CaSnTe2 (R-3m), elements: metals; r²SCAN; formation energy of the most stable exchange antisite pair: -0.30 eV
Cu2HgSnSe3S (Cm); r²SCAN; mass per unit volume: 6.24 g/cc; ΔE vs. competing phases: 12 meV atom⁻¹; E_coh: 3.09 eV per atom